DFT results

Calculations on Si incorporated on the N sublattice (Si_N) in Y(CN2)F in P21/m (crystallographic site 2e, x/a = 0.56, y/b = 0.25, z/c = 0.78) with hybrid DFT (HSE06) (remark: further charges may be stable) yield a triple donor level (2+/3+) above E_v of 1.59 eV, a triple donor level (2+/3+) below E_c of 2.96 eV, a double donor level (1+/2+) above E_v of 1.93 eV, a double donor level (1+/2+) below E_c of 2.63 eV, a donor level (0/1+) above E_v of 2.06 eV and a donor level (0/1+) below E_c of 2.50 eV. Calculations on an O vacancy (V_O) in zinc beryllium oxide Zn2BeO3 in Imm2 (2b position, fractional coordinates 0, 0.5, 0.3) with hybrid DFT (HSE06) (remark: further charges may be stable) yield a double donor level (1+/2+) above E_v of 2.10 eV, a double donor level (1+/2+) below E_c of 1.47 eV, a donor level (0/1+) above E_v of 2.16 eV and a donor level (0/1+) below E_c of 1.41 eV. Calculations on F incorporated on the S sublattice (F_S) in silver gallium aluminum sulfide Ag2GaAlS4 in I-4 with hybrid DFT (HSE06) yield a transition level (1−/1+) above E_v of 1.90 eV and a transition level (1−/1+) below E_c of 0.81 eV. Calculations on Nb incorporated on the W sublattice (Nb_W) in yttrium tungsten oxide Y6WO12 in R-3 with r2SCAN with HSE06 band edges yield an acceptor level (1−/0) above E_v of 0.98 eV and an acceptor level (1−/0) below E_c of 3.55 eV. With hybrid DFT (HSE06), we obtain for a native S interstitial (S_i) in magnesium zinc sulfide MgZn3S4 in P-43m (remark: further charges may be stable) a transition level (0/2+) above E_v of 0.56 eV, a transition level (0/2+) below E_c of 3.01 eV, a transition level (2−/0) above E_v of 3.36 eV and a transition level (2−/0) below E_c of 0.21 eV. With hybrid DFT (HSE06), we obtain for N incorporated on the Se sublattice (N_Se) in Zn3SeS2 in Cc an acceptor level (1−/0) above E_v of 0.10 eV and an acceptor level (1−/0) below E_c of 2.89 eV. Calculations on F incorporated on the Se sublattice (F_Se) in bismuth indium tin selenide Bi3InSn2Se8 in C2/m (4i Wyckoff site with reduced coordinates (0.12, 0, 0.46)) with r2SCAN+rVV10 with HSE06 band edges yield a donor level (0/1+) above E_v of 0.65 eV and a donor level (0/1+) below E_c of 0.00 eV. Calculations on Sn incorporated on the Ga sublattice (Sn_Ga) in intermetallic OsGa3 in P42/mnm (8j site at (0.35, 0.35, 0.27)) with r2SCAN with HSE06 band edges (remark: further charges may be stable) yield a transition level (1−/1+) above E_v of 0.95 eV and a transition level (1−/1+) below E_c of 0.20 eV. With hybrid DFT (HSE06), we obtain for Mg incorporated on the Cu sublattice (Mg_Cu) in wurtz-stannite copper cadmium tin sulfide a donor level (0/1+) above E_v of 1.12 eV and a donor level (0/1+) below E_c of 0.01 eV. With DD-RSH-CAM, we obtain for an Ag vacancy (V_Ag) in Ag2GaBS4 in I-4 (direct coordinates 0 0.5 0.25, Wyckoff symbol 2c) an acceptor level (1−/0) above E_v of 0.14 eV and an acceptor level (1−/0) below E_c of 3.09 eV. Calculations on S vacancy in Ca3SeS2 in P-3m1 with hybrid DFT (HSE06) (remark: further charges may be stable) yield a double donor level (1+/2+) above E_v of 1.41 eV, a double donor level (1+/2+) below E_c of 1.70 eV, a donor level (0/1+) above E_v of 2.42 eV and a donor level (0/1+) below E_c of 0.69 eV. Calculations on a native O interstitial (O_i) in gallium aluminum oxide Ga3AlO6 in P-1 with r2SCAN with HSE06 band edges (remark: further charges may be stable) yield a donor level (0/1+) above E_v of 1.31 eV, a donor level (0/1+) below E_c of 3.32 eV, a transition level (2−/0) above E_v of 3.18 eV and a transition level (2−/0) below E_c of 1.45 eV. Calculations on Sb incorporated on the Ge sublattice (Sb_Ge) in Ge5Si11 in P1 (site 1a: 0.49 0.43 0.69) with hybrid DFT (HSE06) (remark: further charges may be stable) yield a donor level (0/1+) above E_v of 1.05 eV and a donor level (0/1+) below E_c of 0.02 eV. With r2SCAN+rVV10 with HSE06 band edges, we obtain for Sr incorporated on the Ag sublattice (Sr_Ag) in Ag2CdSnSe2S2 in Fmm2 a donor level (0/1+) above E_v of 0.89 eV and a donor level (0/1+) below E_c of 0.02 eV. Calculations on C incorporated on the As sublattice complexed with C incorporated on the As sublattice (C_As–C_As) in CuAu-type InGaAs2 (alloy with ordered site occupancy) with hybrid DFT (HSE06) yield a transition level (2−/2+) above E_v of 0.45 eV and a transition level (2−/2+) below E_c of 0.17 eV. Calculations on S incorporated on the P sublattice (S_P) in CdSbP in C2 with r2SCAN+rVV10 with HSE06 band edges yield a donor level (0/1+) above E_v of 0.70 eV and a donor level (0/1+) below E_c of 0.01 eV.